First-principles data

rev-vdW-DF2//r2SCAN+rVV10 predicts that the reaction H(g) → H(surface) on initially bare Mo(100), after adsorbing 7.6 H per nm² (0.79 nm² cell) (remark: r2SCAN+rVV10 missed its lab check; r2SCAN+rVV10's magnetism here may be an artefact) has a mean reaction energy between zero coverage and this coverage of -3.08 eV.
rev-vdW-DF2//r2SCAN+rVV10 predicts that the reaction Cl(g) → Cl(surface) on Cl/GaN(101̄0) with 4.1 Cl atoms nm⁻² adsorbed on the originally clean surface (0.99 nm² surface cell) (remark: not checked against measurements) has a mean reaction energy between zero coverage and this coverage of -2.86 eV.
r2SCAN+rVV10 gives the reaction O(g) → O(surface) on diamond(100)-(2×1), with one H on each dimer atom, after adsorbing 7.9 O per nm² (1.01 nm² surface cell) (remark: this method missed its lab check on metals) a mean reaction energy between zero coverage and this coverage of -4.70 eV.
rev-vdW-DF2//r2SCAN+rVV10 predicts that the reaction I(g) → I(surface) on I/InP(110) with 8.2 I atoms nm⁻² adsorbed on the originally clean surface (1.47 nm² surface cell) (remark: r2SCAN+rVV10 missed its lab check on metals; a rebuilt layer, which a real surface needn't reach) has a mean reaction energy between zero coverage and this coverage of -2.22 eV.
(RPA+rSE)@PBEsol//r2SCAN+rVV10 predicts that the reaction H2S(g) → S(surface) + H2(g) on (112̄0) face of 4H-SiC, initially bare, after uptake of 0.9 S per square nanometre (1.07 nm² surface cell) (remark: r2SCAN+rVV10 missed its lab check on metals) has a mean reaction energy between zero coverage and this coverage of -1.36 eV.
HSE06//r2SCAN+rVV10 gives the reaction HI(g) → I(surface) + 1/2 H2(g) on germanium (100) surface, initially bare with p(2×2) buckled dimers, with 6.3 × 10¹⁴ I atoms/cm² adsorbed (1.28 nm² surface cell) (remark: r2SCAN+rVV10 missed its lab check on metals) a mean reaction energy between zero coverage and this coverage of -1.26 eV.
r2SCAN+rVV10 gives the reaction O(surface) + F2(g) → 2 F(surface) + 1/2 O2(g) on α-quartz SiO2(0001) with 9.7 F per nm², after replacing 2.1 O per nm² by 2 F each (1.44 nm² cell) (remark: not checked against measurements) a mean reaction energy between zero coverage and this coverage of -3.96 eV.
rev-vdW-DF2//r2SCAN+rVV10 predicts that the reaction 1/2 S2(g) → S(surface) on initially bare Si(100), with buckled dimers (p(2×2)), after adsorbing 13.5 S per nm² (1.18 nm² cell) (remark: r2SCAN+rVV10 missed its lab check on metals; a rebuilt layer, which a real surface needn't reach) has a mean reaction energy between zero coverage and this coverage of -2.07 eV and a mean energy change of the reaction on going from 10.2 nm⁻² to this coverage of -1.77 eV.
r2SCAN+rVV10 predicts that the reaction H2S(g) → S(surface) + H2(g) on initially bare Ru(10-10), after adsorbing 13.1 S per nm² (0.92 nm² cell) (remark: this method missed its lab check; a rebuilt layer, which a real surface needn't reach; r2SCAN+rVV10's magnetism here may be an artefact) has a mean reaction energy between zero coverage and this coverage of -1.67 eV.
r2SCAN+rVV10 predicts that the reaction HF(g) → F(surface) + 1/2 H2(g) on W(110), with half a layer of O in threefold hollows (2×1), after adsorbing 10.6 F per nm² (1.13 nm² cell) (remark: this method missed its lab check; a rebuilt layer, which a real surface needn't reach) has a mean reaction energy between zero coverage and this coverage of -0.93 eV.
r2SCAN+rVV10 gives the reaction HCl(g) → HCl(surface, split or whole) on originally adsorbate-free (001) facet of anatase TiO₂ after an uptake of 10.9 HCl per nm² (1.28 nm² surface cell) (remark: not checked against measurements; a rebuilt layer, which a real surface needn't reach; the starting surface has a lower form) a mean reaction energy between zero coverage and this coverage of -1.00 eV and a mean energy change of the reaction on going from 7.0 nm⁻² to this coverage of -0.48 eV.
r2SCAN+rVV10 predicts that the reaction Br(g) → Br(surface) on Br/GaAs(110) with 3.0 Br atoms nm⁻² adsorbed on the originally clean surface (1.35 nm² surface cell) (remark: this method missed its lab check on metals; a rebuilt layer, which a real surface needn't reach) has a mean reaction energy between zero coverage and this coverage of -2.91 eV.
RPBE//r2SCAN+rVV10 predicts that the reaction HBr(g) → Br(surface) + 1/2 H2(g) on bare Ag(111) following bromine adsorption, 13.9 × 10¹⁴ cm⁻² Br added (0.86 nm² surface cell) (remark: r2SCAN+rVV10 missed its lab check; a rebuilt layer, which a real surface needn't reach) has a mean reaction energy between zero coverage and this coverage of -0.30 eV.
rev-vdW-DF2//r2SCAN+rVV10 gives the reaction H(g) → H(surface) on bare Au(100) following hydrogen adsorption, 23.8 × 10¹⁴ cm⁻² H added (1.34 nm² surface cell) (remark: r2SCAN+rVV10 missed its lab check; a rebuilt layer, which a real surface needn't reach) a mean reaction energy between zero coverage and this coverage of -2.13 eV.
HSE06//r2SCAN+rVV10 gives the reaction OH(surface) + HBr(g) → Br(surface) + H2O(g) on surface obtained from hydroxylated MgO(111) (13.1 bridging OH per nm²) by 9.8 OH-to-Br substitutions per nm² (0.92 nm² surface cell) (remark: not checked against measurements; a rebuilt layer, which a real surface needn't reach) a mean reaction energy between zero coverage and this coverage of 0.31 eV and a mean energy change of the reaction on going from 6.6 nm⁻² to this coverage of 0.43 eV.
rev-vdW-DF2//r2SCAN+rVV10 predicts that the reaction HI(g) → I(surface) + 1/2 H2(g) on bare Rh(111) following iodine adsorption, 5.4 × 10¹⁴ cm⁻² I added (0.75 nm² surface cell) (remark: r2SCAN+rVV10 missed its lab check; r2SCAN+rVV10's magnetism here may be an artefact) has a mean reaction energy between zero coverage and this coverage of -2.15 eV.
r2SCAN+rVV10 predicts that the reaction O(surface) + 1/2 S2(g) → S(surface) + 1/2 O2(g) on initially bare rutile GeO2(110), after replacing 1.9 O per nm² by S (1.07 nm² surface cell) (remark: not checked against measurements; sensitive to the slab's thickness) has a mean reaction energy between zero coverage and this coverage of 1.71 eV.
rev-vdW-DF2//r2SCAN+rVV10 gives the reaction OH(surface) + HBr(g) → Br(surface) + H2O(g) on OH/H-terminated AlN(101̄0) (OH on every top Al, H on every top N) with 4.3 OH nm⁻² exchanged for Br (0.93 nm² surface cell) (remark: not checked against measurements; the starting surface has a lower form) a mean reaction energy between zero coverage and this coverage of 0.02 eV and a mean energy change of the reaction on going from 2.2 nm⁻² to this coverage of 0.14 eV.
rev-vdW-DF2//r2SCAN+rVV10 gives the reaction O(g) → O(surface) on bare Ir(100) following oxygen adsorption, 27.2 × 10¹⁴ cm⁻² O added (1.18 nm² surface cell) (remark: r2SCAN+rVV10 missed its lab check; a rebuilt layer, which a real surface needn't reach) a mean reaction energy between zero coverage and this coverage of -4.41 eV.
rev-vdW-DF2//r2SCAN+rVV10 gives the reaction 1/2 S2(g) → S(surface) on S/ZrN(100) with 2.4 S atoms nm⁻² adsorbed on the originally clean surface (0.84 nm² surface cell) (remark: not checked against measurements) a mean reaction energy between zero coverage and this coverage of -2.18 eV and a mean energy change of the reaction on going from 1.2 nm⁻² to this coverage of -2.07 eV.
r2SCAN+rVV10 gives the reaction O(surface) + 1/2 S2(g) → S(surface) + 1/2 O2(g) on initially bare bixbyite Y2O3(111), after replacing 9.3 O per nm² by S (1.94 nm² cell) (remark: not checked against measurements; a rebuilt layer, which a real surface needn't reach) a mean reaction energy between zero coverage and this coverage of 1.84 eV.